According to HSEsol, intermetallic Sc2Rh4PbAl (#123) has an elastic constant C33 of 264.5 GPa, an elastic constant C44 of 96.37 GPa, a Poisson's ratio (Hill) of 0.287, a v_L (polycrystal) of 5.548 km/s, a shear sound speed (polycrystalline) of 3.034 km/s and a Debye characteristic temperature from elastic data of 404.5 K.

According to DFT (PBEsol), Rh8Li3ZnGe4 (rhodium lithium zinc germanide) (#139) has an elastic constant C33 of 236.4 GPa, an elastic constant C44 of 75.75 GPa, a Poisson's ratio (Hill) of 0.286, a v_L (polycrystal) of 5.288 km/s, a shear sound speed (polycrystalline) of 2.894 km/s and a Debye characteristic temperature from elastic data of 409.4 K.

According to DFT (PBEsol), intermetallic Ni3In2 (#164) has an elastic constant C33 of 196.0 GPa, an elastic constant C44 of 47.76 GPa, a Poisson's ratio (Hill) of 0.418, a v_L (polycrystal) of 4.232 km/s, a shear sound speed (polycrystalline) of 1.586 km/s and a Debye characteristic temperature from elastic data of 216.1 K.

At the r2SCAN meta-GGA level, CsInCdCl6 (cesium indium cadmium chloride) (#149) (using the CsGaCdCl6 cell parameters) shows an elastic constant C33 of 26.36 GPa, an elastic constant C44 of 8.25 GPa, a Poisson's ratio (Hill) of 0.374, a v_L (polycrystal) of 3.145 km/s, a shear sound speed (polycrystalline) of 1.411 km/s and a Debye characteristic temperature from elastic data of 149.1 K.

According to rev-vdW-DF2, HfSn2S6 (hafnium tin sulfide) (#162) has an elastic constant C33 of 28.93 GPa, an elastic constant C44 of 8.81 GPa and a Poisson's ratio (Hill) of 0.252.

According to DFT-LDA, Ca2ZnO3 (calcium zinc oxide) (#164) has an elastic constant C33 of 253.7 GPa, an elastic constant C44 of 75.62 GPa, a Poisson's ratio (Hill) of 0.307, a v_L (polycrystal) of 7.212 km/s, a shear sound speed (polycrystalline) of 3.805 km/s and a Debye characteristic temperature from elastic data of 558.1 K.

At the DFT (PBEsol) level, Ta2IrO6 (tantalum iridium oxide) (#164) shows an elastic constant C33 of 377.4 GPa, an elastic constant C44 of 84.47 GPa, a Poisson's ratio (Hill) of 0.354, a v_L (polycrystal) of 5.775 km/s, a shear sound speed (polycrystalline) of 2.742 km/s and a Debye characteristic temperature from elastic data of 422.4 K.

According to rVV10, ZrSn3SSe7 (P3m1) has an elastic constant C33 of 35.14 GPa, an elastic constant C44 of 8.97 GPa and a Poisson's ratio (Hill) of 0.276.

According to DFT (PBEsol), ClH4InNa2O4 (#129) has an elastic constant C33 of 38.54 GPa, an elastic constant C44 of 19.40 GPa, a Poisson's ratio (Hill) of 0.318, a v_L (polycrystal) of 4.131 km/s, a shear sound speed (polycrystalline) of 2.134 km/s and a Debye characteristic temperature from elastic data of 301.5 K.

At the DFT (PBEsol) level, W4C3 (tungsten carbide) (#166) shows an elastic constant C33 of 548.9 GPa, an elastic constant C44 of 158.9 GPa, a Poisson's ratio (Hill) of 0.309, a v_L (polycrystal) of 5.793 km/s, a shear sound speed (polycrystalline) of 3.044 km/s and a Debye characteristic temperature from elastic data of 453.2 K.

According to DFT (PBEsol), Hf3Te (hafnium telluride) (#82) has an elastic constant C33 of 213.7 GPa, an elastic constant C44 of 37.51 GPa, a Poisson's ratio (Hill) of 0.340, a v_L (polycrystal) of 3.778 km/s, a shear sound speed (polycrystalline) of 1.858 km/s and a Debye characteristic temperature from elastic data of 223.6 K.

At the HSE06 hybrid DFT level, GeSnSr2Zn2 (#187) shows an elastic constant C33 of 56.29 GPa, an elastic constant C44 of 31.26 GPa, a Poisson's ratio (Hill) of 0.184, a v_L (polycrystal) of 4.195 km/s, a shear sound speed (polycrystalline) of 2.611 km/s and a Debye characteristic temperature from elastic data of 286.5 K.